Calculated properties

Q: What does r2SCAN+rVV10 give for rhombohedral DyI6K2Tl (space group R3)?
A: The conduction-band density-of-states effective mass is 2.2 m_e, the N_c at 300 K is 8.1e+19 cm⁻³, the ΔE to next CB is 0.15 eV, the m_h* is 2.1 m_e, the density of states effective mass of holes is 3.0 m_e and the N_V (300 K) is 1.3e+20 cm⁻³.

Task: estimate the r2SCAN+rVV10 result for Rb2SnAsH (space group P21/m).
Answer: conduction-band density-of-states effective mass 0.50 m_e, N_c at 300 K 8.8e+18 cm⁻³, ΔE to next CB 0.30 eV, m_h* 0.64 m_e, density of states effective mass of holes 0.83 m_e and N_V (300 K) 1.9e+19 cm⁻³

Q: What does r2SCAN+rVV10 give for monoclinic C13H13NO2 (space group P2_1)?
A: The conduction-band density-of-states effective mass is 2.9 m_e, the N_c at 300 K is 1.3e+20 cm⁻³, the ΔE to next CB is 0.04 eV, the m_h* is 4.3 m_e, the density of states effective mass of holes is 3.9 m_e and the N_V (300 K) is 1.9e+20 cm⁻³.

Q: What does r2SCAN+rVV10 give for orthorhombic CsLiPaSe3 (space group Cmcm)?
A: The conduction-band density-of-states effective mass is 12 m_e, the N_c at 300 K is 1e+21 cm⁻³, the energy distance to the next-lowest conduction band with the same spin orientation is 0.00 eV, the density of states effective mass of holes is 27 m_e, the N_V (300 K) is 3.5e+21 cm⁻³ and the separation of the two highest valence bands in the VBM spin channel is 0.00 eV.

Q: What does r2SCAN+U give for Ce2O2IBr (space group P4mm)?
A: The conduction-band density-of-states effective mass is 2.1 m_e, the N_c at 300 K is 7.5e+19 cm⁻³, the energy distance to the next-lowest conduction band with the same spin orientation is 0.14 eV, the E_CBM(opposite spin) − E_CBM is 0.56 eV, the m_h* is 14 m_e and the density of states effective mass of holes is 6.9 m_e.

Q: What does r2SCAN give for trigonal AlF6HgRb (space group P312)?
A: The conduction-band density-of-states effective mass is 0.89 m_e, the N_c at 300 K is 2.1e+19 cm⁻³, the ΔE to next CB is 4.37 eV, the m_h* is 15 m_e, the density of states effective mass of holes is 19 m_e and the N_V (300 K) is 2e+21 cm⁻³.

Q: What does r2SCAN give for stillwellite-type BLaO5Si (space group P3_1)?
A: The conduction-band density-of-states effective mass is 41 m_e, the N_c at 300 K is 6.5e+21 cm⁻³, the ΔE to next CB is 0.00 eV, the m_h* is 2.2 m_e, the density of states effective mass of holes is 9.7 m_e and the N_V (300 K) is 7.6e+20 cm⁻³.

Q: What does r2SCAN+rVV10 give for orthorhombic CaSe4Y2 (space group Imma)?
A: The conduction-band density-of-states effective mass is 0.54 m_e, the N_c at 300 K is 1e+19 cm⁻³, the ΔE to next CB is 0.09 eV, the m_h* is 0.96 m_e, the density of states effective mass of holes is 1.1 m_e and the N_V (300 K) is 3e+19 cm⁻³.

Task: estimate the r2SCAN+rVV10 result for Rb4Tb3BiS8 (space group R-3m).
Answer: conduction-band density-of-states effective mass 1.0 m_e, N_c at 300 K 2.6e+19 cm⁻³, ΔE to next CB 0.00 eV, m_h* 1.5 m_e, density of states effective mass of holes 6.5 m_e and N_V (300 K) 4.1e+20 cm⁻³

Task: estimate the r2SCAN result for monoclinic F6KOsTl (space group C2).
Answer: conduction-band density-of-states effective mass 10 m_e, N_c at 300 K 8.2e+20 cm⁻³, energy distance to the next-lowest conduction band with the same spin orientation 0.00 eV, E_CBM(opposite spin) − E_CBM 1.76 eV, m_h* 32 m_e and density of states effective mass of holes 10 m_e

Task: estimate the r2SCAN result for rhombohedral Ag6F12La (space group R-3).
Answer: conduction-band density-of-states effective mass 8.1 m_e, N_c at 300 K 5.8e+20 cm⁻³, energy distance to the next-lowest conduction band with the same spin orientation 0.00 eV, E_CBM(opposite spin) − E_CBM 2.31 eV, m_h* 3.9 m_e and density of states effective mass of holes 7.4 m_e

Q: What does r2SCAN give for monoclinic Ga2GeO6Sr (space group C2/c)?
A: The conduction-band density-of-states effective mass is 0.38 m_e, the N_c at 300 K is 5.8e+18 cm⁻³, the ΔE to next CB is 2.28 eV, the m_h* is 3.7 m_e, the density of states effective mass of holes is 3.6 m_e and the N_V (300 K) is 1.7e+20 cm⁻³.

Q: What does r2SCAN+rVV10 give for monoclinic BaRb2Se4U (space group P2/m)?
A: The conduction-band density-of-states effective mass is 2.4 m_e, the N_c at 300 K is 9.6e+19 cm⁻³, the energy distance to the next-lowest conduction band with the same spin orientation is 0.21 eV, the E_CBM(opposite spin) − E_CBM is 0.99 eV, the m_h* is 2.2 m_e and the density of states effective mass of holes is 2.5 m_e.

Q: What does r2SCAN give for hexagonal Tl3PO4 (thallium(I) orthophosphate) (space group P6_3)?
A: The conduction-band density-of-states effective mass is 2.1 m_e, the N_c at 300 K is 7.5e+19 cm⁻³, the ΔE to next CB is 0.29 eV, the m_h* is 1.4 m_e, the density of states effective mass of holes is 4.4 m_e and the N_V (300 K) is 2.3e+20 cm⁻³.

Task: estimate the r2SCAN result for rhombohedral ordered Mg0.5Cd0.5O (space group R-3m).
Answer: conduction-band density-of-states effective mass 0.26 m_e, N_c at 300 K 3.3e+18 cm⁻³, ΔE to next CB 4.69 eV, m_h* 1.3 m_e, density of states effective mass of holes 11 m_e and N_V (300 K) 8.7e+20 cm⁻³

Task: estimate the r2SCAN+rVV10 result for monoclinic KNdSe4Si (space group P2_1).
Answer: conduction-band density-of-states effective mass 2.1 m_e, N_c at 300 K 7.9e+19 cm⁻³, ΔE to next CB 0.41 eV, m_h* 0.84 m_e, density of states effective mass of holes 2.3 m_e and N_V (300 K) 8.5e+19 cm⁻³

Task: estimate the r2SCAN+rVV10 result for rhombohedral C9H18AgClN6S3 (space group R3c).
Answer: conduction-band density-of-states effective mass 6.6 m_e, N_c at 300 K 4.2e+20 cm⁻³, ΔE to next CB 0.00 eV, m_h* 1.6 m_e, density of states effective mass of holes 6.2 m_e and N_V (300 K) 3.9e+20 cm⁻³

Task: estimate the r2SCAN+U result for trigonal InMo2O8Sc (space group P-3m1).
Answer: conduction-band density-of-states effective mass 4.0 m_e, N_c at 300 K 2e+20 cm⁻³, ΔE to next CB 0.00 eV, m_h* 3.0 m_e, density of states effective mass of holes 3.7 m_e and N_V (300 K) 1.8e+20 cm⁻³

Q: What does r2SCAN give for Cs3SmF6 (space group C2/m)?
A: The conduction-band density-of-states effective mass is 0.50 m_e, the N_c at 300 K is 9e+18 cm⁻³, the ΔE to next CB is 1.43 eV, the m_h* is 6.0 m_e, the density of states effective mass of holes is 18 m_e and the N_V (300 K) is 1.9e+21 cm⁻³.

Q: What does r2SCAN give for monoclinic O7P2Yb2 (space group C2/m)?
A: The conduction-band density-of-states effective mass is 0.70 m_e, the N_c at 300 K is 1.5e+19 cm⁻³, the ΔE to next CB is 1.83 eV and the splitting of the top two valence bands is 0.00 eV.

Task: estimate the r2SCAN+rVV10 result for C2H3N3O5SZn2 (space group Pnma).
Answer: conduction-band density-of-states effective mass 6.6 m_e, N_c at 300 K 4.3e+20 cm⁻³, ΔE to next CB 0.00 eV, m_h* 3.4 m_e, density of states effective mass of holes 8.1 m_e and N_V (300 K) 5.8e+20 cm⁻³

Q: What does r2SCAN give for Cs2RbHg3F12 (space group C2)?
A: The conduction-band density-of-states effective mass is 5.1 m_e, the N_c at 300 K is 2.9e+20 cm⁻³, the energy distance to the next-lowest conduction band with the same spin orientation is 0.07 eV, the m_h* is 5.4 m_e, the density of states effective mass of holes is 7.1 m_e and the N_V (300 K) is 4.8e+20 cm⁻³.

Q: What does r2SCAN give for orthorhombic NiSe3SrU (space group Cmcm)?
A: The conduction-band density-of-states effective mass is 6.6 m_e, the N_c at 300 K is 4.3e+20 cm⁻³, the energy distance to the next-lowest conduction band with the same spin orientation is 0.00 eV, the E_CBM(opposite spin) − E_CBM is 0.48 eV, the m_h* is 2.2 m_e and the density of states effective mass of holes is 2.2 m_e.

Task: estimate the r2SCAN+U result for monoclinic KMnO8Sn3 (space group Cm).
Answer: conduction-band density-of-states effective mass 0.59 m_e, N_c at 300 K 1.1e+19 cm⁻³, energy distance to the next-lowest conduction band with the same spin orientation 1.64 eV, E_CBM(opposite spin) − E_CBM 0.37 eV, m_h* 1.9 m_e and density of states effective mass of holes 4.8 m_e